- monoclinic HfO2, F_{O}-C_{O}, in its lowest form at each charge: r2SCAN (remark: the supercell may bias an open shell's anisotropy; not checked against measurements) minimum eigenvalue of the elastic dipole tensor P(q = +2), electron chemical potential at the VBM (positive for a defect that expands the host) -1.6 eV, middle eigenvalue of the elastic dipole tensor, charge state +2, E_F at the valence band maximum (positive for lattice expansion) 6.8 eV, largest elastic dipole eigenvalue at charge +2, Fermi energy at the valence-band maximum (positive if the lattice expands) 8.8 eV
- 4H-SiC (P63mc), Al_{Si}, in its lowest form at each charge: HSE06 (remark: not checked against measurements) minimum eigenvalue of the elastic dipole tensor P(q = -1), electron chemical potential at the VBM (positive for a defect that expands the host) 4.2 eV, middle eigenvalue of the elastic dipole tensor, charge state -1, E_F at the valence band maximum (positive for lattice expansion) 4.2 eV, largest elastic dipole eigenvalue at charge -1, Fermi energy at the valence-band maximum (positive if the lattice expands) 8.0 eV
- m-ZrO2, O_{i}-O_{i}, in its lowest form at each charge: DD-r2SCAN (remark: the supercell may bias an open shell's anisotropy; not checked against measurements) minimum eigenvalue of the elastic dipole tensor P(q = +1), electron chemical potential at the VBM (positive for a defect that expands the host) 6.0 eV, middle eigenvalue of the elastic dipole tensor, charge state +1, E_F at the valence band maximum (positive for lattice expansion) 13.7 eV, largest elastic dipole eigenvalue at charge +1, Fermi energy at the valence-band maximum (positive if the lattice expands) 15.6 eV
- InGaZnO4 (P2/m), F on O's site next to N on O's site, with its cations ordered, in its lowest form at each charge: DD-r2SCAN (remark: the supercell may bias an open shell's anisotropy; not checked against measurements) minimum eigenvalue of the elastic dipole tensor P(q = +1), electron chemical potential at the VBM (positive for a defect that expands the host) 4.1 eV, middle eigenvalue of the elastic dipole tensor, charge state +1, E_F at the valence band maximum (positive for lattice expansion) 4.8 eV, largest elastic dipole eigenvalue at charge +1, Fermi energy at the valence-band maximum (positive if the lattice expands) 10.6 eV
- Si, As_{i}, in its lowest form at each charge: r2SCAN minimum eigenvalue of the elastic dipole tensor P(q = +1), electron chemical potential at the VBM (positive for a defect that expands the host) 10.5 eV, middle eigenvalue of the elastic dipole tensor, charge state +1, E_F at the valence band maximum (positive for lattice expansion) 10.9 eV, largest elastic dipole eigenvalue at charge +1, Fermi energy at the valence-band maximum (positive if the lattice expands) 21.3 eV
- AlN, Al_{i}, in its lowest form at each charge: HSE06 (remark: not checked against measurements) minimum principal component of the elastic dipole tensor for q = 0 (positive = expansive) 12.7 eV, intermediate eigenvalue of the elastic dipole tensor in charge state 0 (positive for lattice expansion) 18.3 eV, P_1 in the 0 charge state (elastic dipole principal values ordered P_1 ≥ P_2 ≥ P_3, positive for dilatation of the crystal) 42.0 eV
- alpha-Al2O3 (R-3c), F on O's site next to a vacancy of O, in its lowest form at each charge: r2SCAN (remark: not checked against measurements) minimum eigenvalue of the elastic dipole tensor P(q = +1), electron chemical potential at the VBM (positive for a defect that expands the host) -4.4 eV, middle eigenvalue of the elastic dipole tensor, charge state +1, E_F at the valence band maximum (positive for lattice expansion) 0.0 eV, largest elastic dipole eigenvalue at charge +1, Fermi energy at the valence-band maximum (positive if the lattice expands) 6.9 eV
- cubic Y2O3 (Ia-3), vacancy of O, in its lowest form at each charge: HSE06 (remark: the supercell may bias an open shell's anisotropy; not checked against measurements) minimum eigenvalue of the elastic dipole tensor P(q = +1), electron chemical potential at the VBM (positive for a defect that expands the host) -0.1 eV, middle eigenvalue of the elastic dipole tensor, charge state +1, E_F at the valence band maximum (positive for lattice expansion) 1.0 eV, largest elastic dipole eigenvalue at charge +1, Fermi energy at the valence-band maximum (positive if the lattice expands) 1.8 eV
- GaN, Li_{Ga}-F_{N}, in its lowest form at each charge: HSEsol (remark: not checked against measurements) minimum principal component of the elastic dipole tensor for q = 0 (positive = expansive) 4.1 eV, intermediate eigenvalue of the elastic dipole tensor in charge state 0 (positive for lattice expansion) 5.3 eV, P_1 in the 0 charge state (elastic dipole principal values ordered P_1 ≥ P_2 ≥ P_3, positive for dilatation of the crystal) 5.4 eV
- quartz (SiO2) (P3221), C_{Si}, in its lowest form at each charge: HSE06 (remark: the supercell may bias an open shell's anisotropy; not checked against measurements) minimum eigenvalue of the elastic dipole tensor P(q = +1), electron chemical potential at the VBM (positive for a defect that expands the host) -7.4 eV, middle eigenvalue of the elastic dipole tensor, charge state +1, E_F at the valence band maximum (positive for lattice expansion) -5.4 eV, largest elastic dipole eigenvalue at charge +1, Fermi energy at the valence-band maximum (positive if the lattice expands) 3.1 eV
- ZrHfO4 (Pc), O_{i}-W_{Hf}, an ordered alloy, in its lowest form at each charge: HSE06 (remark: not checked against measurements) minimum principal component of the elastic dipole tensor for q = 0 (positive = expansive) 1.3 eV, intermediate eigenvalue of the elastic dipole tensor in charge state 0 (positive for lattice expansion) 8.0 eV, P_1 in the 0 charge state (elastic dipole principal values ordered P_1 ≥ P_2 ≥ P_3, positive for dilatation of the crystal) 10.3 eV
- monoclinic Ga2O3, Sn_{Ga}, in its lowest form at each charge: HSE06 (remark: not checked against measurements) minimum eigenvalue of the elastic dipole tensor P(q = +1), electron chemical potential at the VBM (positive for a defect that expands the host) 5.8 eV, middle eigenvalue of the elastic dipole tensor, charge state +1, E_F at the valence band maximum (positive for lattice expansion) 7.4 eV, largest elastic dipole eigenvalue at charge +1, Fermi energy at the valence-band maximum (positive if the lattice expands) 8.2 eV
- C (Fd-3m), interstitial C next to interstitial C, in its lowest form at each charge: HSE06 minimum principal component of the elastic dipole tensor for q = 0 (positive = expansive) 24.0 eV, intermediate eigenvalue of the elastic dipole tensor in charge state 0 (positive for lattice expansion) 57.8 eV, P_1 in the 0 charge state (elastic dipole principal values ordered P_1 ≥ P_2 ≥ P_3, positive for dilatation of the crystal) 84.6 eV
- beta-Si3N4 (P63/m), H_{i}, in the lowest form on its migration path: HSE06 (remark: not checked against measurements) minimum eigenvalue of the elastic dipole tensor P(q = -1), electron chemical potential at the VBM (positive for a defect that expands the host) 3.0 eV, middle eigenvalue of the elastic dipole tensor, charge state -1, E_F at the valence band maximum (positive for lattice expansion) 4.7 eV, largest elastic dipole eigenvalue at charge -1, Fermi energy at the valence-band maximum (positive if the lattice expands) 12.2 eV
- bixbyite In2O3 (Ia-3), F on O's site next to Mg on In's site, in its lowest form at each charge: r2SCAN (remark: not checked against measurements) minimum principal component of the elastic dipole tensor for q = 0 (positive = expansive) -4.6 eV, intermediate eigenvalue of the elastic dipole tensor in charge state 0 (positive for lattice expansion) -3.9 eV, P_1 in the 0 charge state (elastic dipole principal values ordered P_1 ≥ P_2 ≥ P_3, positive for dilatation of the crystal) -3.3 eV
- anatase TiO2, Sc_{Ti}, in its lowest form at each charge: r2SCAN (remark: not checked against measurements) minimum eigenvalue of the elastic dipole tensor P(q = -1), electron chemical potential at the VBM (positive for a defect that expands the host) 5.8 eV, middle eigenvalue of the elastic dipole tensor, charge state -1, E_F at the valence band maximum (positive for lattice expansion) 9.7 eV, largest elastic dipole eigenvalue at charge -1, Fermi energy at the valence-band maximum (positive if the lattice expands) 9.7 eV